With DFT-r2SCAN, we obtain for Cs2Li4AsSb (space group Pmm2) (remark: without LO-TO splitting) an ω_max(Γ) of 436 cm^-1.

Calculations on Cu3Au-type TiIr3 (-1% biaxial strain in the (001) plane) with DFT-PBEsol yield a DOS near EF (about ±0.2 eV) of 0.645 states/eV per atom, a Fermi-surface average of vF of 5.037 10⁵ m/s, a ΔE vs. the undeformed cell of 4.312 meV/atom and a half-trace of the in-plane stress tensor (compression negative) of -4.888 GPa.

With DFT (LDA), we obtain for BiSb3S4TeSe (space group Cm) a me* of 0.45 m₀.

Calculations on Ca2ZnTe3 (space group P6_322) with HSE12 yield a calculated bandgap of 0.38 eV.